Simulation summary

Nb(CH$_{3}$)Cl* → NbCl* + CH$_{3}$* on Si-terminated NbSi$_{2}$(10$\bar{1}$2) | rev-vdW-DF2 | d$_{TS}$(Nb-C), breaking bond: 3.50 Å | ν‡ (magnitude of the imaginary frequency, fixed slab): 112 cm⁻¹ | net adsorbate charge at the transition state from Bader analysis: 0.10 e | ZPE correction to the forward barrier: -0.02 eV